Task: estimate the HISS result for Y on Hf's site near the interface of monoclinic HfO2(001) on amorphous SiO2 (0.9 Å into the monoclinic HfO2 from interface 2, at a site bonded to 7 O) (remark: one site in one model; a metastable level in HSE06; involves a charge at which the stack's own anions bond to each other; the same calculation in HSE06 missed its lab check).
Answer: trap level E_t(+1/0) above E_V of monoclinic HfO2 2.07 eV